Simulation summary

Within GW (G0W0 from r2SCAN), CsKMg2BiSb in Aem2, orthorhombic (on the lattice of RbKMg2BiSb) is found to have a computed band gap of 1.60 eV. Within HSE06, LuGaF6 in R-3 is found to have a computed band gap of 8.78 eV. Na3Mn2BiO6 in C2, monoclinic (+2.25% biaxial strain in the (001) plane, other dimensions held) was studied in DD-r2SCANH, where its computed band gap equals 2.57 eV. Sc5HfN5 in C2/m, monoclinic was studied in HSE06, where its computed band gap equals 0.00 eV. FeRuGa in P1, triclinic was studied in HSE06, where its computed band gap equals 0.00 eV. Sc8Ge4TeSe3 in R-3m, rhombohedral (on the lattice of Sc8Si4TeSe3) was studied in AM05, where its computed band gap equals 0.00 eV. Within WC, Sr3PSb in Pmmn, orthorhombic is found to have a computed band gap of 0.82 eV. Within LDA, Rb2NbBr4I2 in I4/mmm, tetragonal is found to have a computed band gap of 0.00 eV. CCl2F3I in Cmce, orthorhombic (+2.4% uniaxial strain along [001], other dimensions held) was studied in HSE06+D3(BJ), where its computed band gap equals 3.30 eV. Within r2SCAN+SOC, Ti3Pd5 in P4/mmm, tetragonal (at 20 GPa) is found to have a computed band gap of 0.00 eV. Within evGW0@r2SCAN, Ge4SeTe3 in Pm (-0.8% uniaxial strain along [100]) is found to have a computed band gap of 0.27 eV. When unstrained OsS2 (Pa-3) is measured, the optical gap is 2.0 eV (298 K). OsS2 (osmium disulfide) in Pnnm, orthorhombic (on the lattice of FeS2) was studied in r2SCAN, where its computed band gap equals 0.48 eV. Within r2SCAN, Sn2Si5C in I-4, tetragonal (+3.6% biaxial strain in the (001) plane) (remark: doubtful: the gap is so narrow that the bands may be crossed or inverted) is found to have a computed band gap of 0.04 eV. Experiment gives Al2Te3 (phase not stated) a band gap of 2.5 eV. Al2Te3 in I41md was studied in LMBJ, where its computed band gap equals 2.13 eV. Ca3Ga3Si2SbO14 in P321, trigonal (+1.5% biaxial strain in the (0001) plane) was studied in DD-RSH-CAM, where its computed band gap equals 7.24 eV. Within r2SCAN, Ce2O2Cl5 in Cmmm, orthorhombic (-2.25% biaxial strain in the (010) plane) is found to have a computed band gap of 0.00 eV. Within B3LYP, C4H16Cl6N2Pt in Immm is found to have a computed band gap of 3.95 eV. V3CP in Cmcm (+1% biaxial strain in the (001) plane) was studied in PBEsol+DMFT, where its computed band gap equals 0.00 eV. Y3NiZn2Al3 in P-62m (+1% uniaxial strain along [0001]) was studied in r2SCAN, where its computed band gap equals 0.00 eV. TiCoCuAl in F-43m, cubic was studied in r2SCAN, where its computed band gap equals 0.00 eV. LiGaMn2O6 in R3, rhombohedral (spins alternating (0001) planes) was studied in r2SCAN0, where its computed band gap equals 3.76 eV. Cu2ZnGaTe4 in Aem2 was studied in r2SCAN, where its computed band gap equals 0.00 eV. Sn2ZnO3 in P2_1/m, monoclinic was studied in LAK, where its computed band gap equals 0.72 eV. Within evGW0@r2SCAN, PbAg2SnS4 in I222, orthorhombic (started as I222 (form 1)) is found to have a computed band gap of 0.89 eV.